{"compound": "La2Ag3Cu2", "space_group": "C2/m", "system": "neutral N_i center, 28-atom simulation cell, with respect to the elemental phases", "method": "PET-OMAD-S (machine-learned potential)", "defect formation energy [eV]": -1.2}
{"compound": "In3AlP3As", "space_group": "Cm", "system": "neutral V_As center (site 2 of 2), 32-atom simulation cell, with respect to the elemental phases", "method": "PET-OMat-S (machine-learned potential)", "defect formation energy [eV]": 2.7}
{"compound": "NbFeB4", "space_group": "P6/mmm", "system": "neutral V_Nb center, 24-atom simulation cell, with respect to the elemental phases", "method": "PBEsol", "defect formation energy [eV]": 3.8}
{"compound": "Ta4V2C3", "space_group": "P3m1", "system": "neutral Vac_V center (site 1 of 2), 36-atom simulation cell, with respect to the elemental phases", "method": "r2SCAN+SOC", "defect formation energy [eV]": 4.8}
{"compound": "Ti10FeSb5", "space_group": "C2", "system": "neutral V_Sb center (next to 2 Fe and 8 Ti), 32-atom simulation cell, with respect to the elemental phases", "method": "r2SCAN", "remark": "doubtful", "defect formation energy [eV]": 3.7}
{"compound": "Hf2PdNi3Al2", "space_group": "P3m1", "system": "neutral Hf_Pd center, 32-atom simulation cell, with respect to the elemental phases", "method": "r2SCAN+rVV10", "defect formation energy [eV]": 3.1}
{"compound": "Ni3InSnSe2", "space_group": "R-3m", "system": "neutral Sn-on-In antisite, 28-atom cell, from the pure elements", "method": "r2SCAN+SOC", "defect formation energy [eV]": 0.5}
{"compound": "MgSn4ZnO6", "system": "neutral Mg_Sn center (site 3 of 4) in a sheet, 36-atom simulation cell, with respect to the elemental phases", "method": "PBEsol", "defect formation energy [eV]": -2.1}